{"compound": "orthorhombic V-Cr-Fe compound V3CrFe2", "space_group": "No. 65", "method": "DFT-r2SCAN", "average volume of vanadium atoms by Bader partitioning [Å³]": 11.0, "average volume of chromium atoms by Bader partitioning [Å³]": 13.8, "average volume of iron atoms by Bader partitioning [Å³]": 14.9}
{"compound": "SmCoGa4", "space_group": "Cmcm", "method": "DFT-r2SCAN", "electric field gradient (EFG) V_zz at cobalt nuclei [×10²¹ V/m²]": 1.76, "electric field gradient asymmetry η at the cobalt nucleus": 0.65, "magnitude of C_Q(Co) [MHz]": 17.8, "frequency of the uppermost Co NQR line [MHz]": 3.66}
{"compound": "Sc5Cl8", "space_group": "C2/m", "method": "r2SCAN+rVV10", "maximum sphere-projected spin moment [μ_B]": 0.32}
{"compound": "K3NaOs2O8", "space_group": "P-3m1", "method": "DFT-r2SCAN", "m_e* (∥ ab) [m_e]": 9.0, "c-axis electron effective mass [m_e]": 35}
{"compound": "monoclinic lanthanum platinum antimonide (LaPt2Sb2)", "space_group": "No. 11", "method": "DFT-r2SCAN", "optical absorption per unit volume of a small spherical particle in water between 400 and 700 nm [μm²/μm³]": 16, "optical absorption per unit volume of a small spherical particle in water between 700 and 1350 nm [μm²/μm³]": 7.4}
{"compound": "orthorhombic La-Pt-Zn compound LaPt4Zn", "space_group": "No. 65", "method": "DFT-r2SCAN", "electric field gradient (EFG) V_zz at lanthanum nuclei [×10²¹ V/m²]": 15.1, "electric field gradient asymmetry η at the lanthanum nucleus": 0.24, "magnitude of C_Q(La) [MHz]": 75.1, "frequency of the uppermost La NQR line [MHz]": 16.0, "electric field gradient (EFG) V_zz at zinc nuclei [×10²¹ V/m²]": 6.90, "electric field gradient asymmetry η at the zinc nucleus": 0.90}
{"compound": "monoclinic lead zirconium selenide (Pb2Zr3Se8)", "space_group": "No. 12", "method": "r2SCAN+rVV10", "electric field gradient (EFG) V_zz at lead nuclei [×10²¹ V/m²]": 14.2, "electric field gradient asymmetry η at the lead nucleus": 0.60}
{"compound": "orthorhombic tantalum vanadium tungsten sulfide (TaVW2S8)", "space_group": "No. 25", "method": "r2SCAN+rVV10", "average volume per atom [A^3/atom]": 18.3}
{"compound": "rhombohedral Sr-Sc-Pd compound SrSc2Pd9", "space_group": "No. 166", "method": "DFT-r2SCAN", "distance between nearest palladium atoms [angstrom]": 2.59, "nearest-neighbour bond length d(Sc–Pd) [angstrom]": 3.02, "nearest-neighbour bond length d(Sr–Pd) [angstrom]": 3.07}
{"compound": "Sc3CuAl3Sn2", "space_group": "P-62m", "method": "DFT-r2SCAN", "Sc 3d PDOS at E_F (states/eV/Sc atom)": 0.83, "Cu 3d PDOS at E_F (states/eV/Cu atom)": 0.13, "Al 3p PDOS at E_F (states/eV/Al atom)": 0.20, "Sn 5s PDOS at E_F (states/eV/Sn atom)": 0.015, "Sn 5p PDOS at E_F (states/eV/Sn atom)": 0.23}
{"compound": "monoclinic Ce-Cu-Cd compound Ce2Cu2Cd", "space_group": "No. 12", "method": "DFT-r2SCAN", "mean atoms-in-molecules (AIM) charge on Ce [e]": 1.27, "mean atoms-in-molecules (AIM) charge on Cu [e]": -0.83, "mean atoms-in-molecules (AIM) charge on Cd [e]": -0.88}
{"compound": "monoclinic Sr-Ag-In compound SrAgIn11", "space_group": "No. 12", "method": "DFT-r2SCAN", "density of states at the Fermi energy [per eV per atom]": 0.37}
{"compound": "trigonal tantalum molybdenum gallium carbide (TaMo3Ga2C2)", "space_group": "No. 156", "method": "DFT-r2SCAN", "average volume per atom [A^3/atom]": 13.5}
{"compound": "rhombohedral manganese chromium vanadium telluride (MnCr2VTe6)", "space_group": "No. 146", "method": "r2SCAN+rVV10", "d ln μ/d ln V of the magnetic moment μ": 0.60, "bulk modulus B [GPa]": 60.0}
{"compound": "tetragonal cesium sodium plutonium chloride (Cs2NaPuCl6)", "space_group": "No. 87", "method": "r2SCAN+rVV10", "nearest-neighbour bond length d(Pu–Cl) [angstrom]": 2.69, "nearest-neighbour bond length d(Na–Cl) [angstrom]": 2.70, "nearest-neighbour bond length d(Cs–Cl) [angstrom]": 3.63}
{"compound": "trigonal sodium copper cadmium fluoride (NaCuCdF6)", "space_group": "No. 163", "method": "DFT-r2SCAN", "electron effective mass [m_e]": 36.00}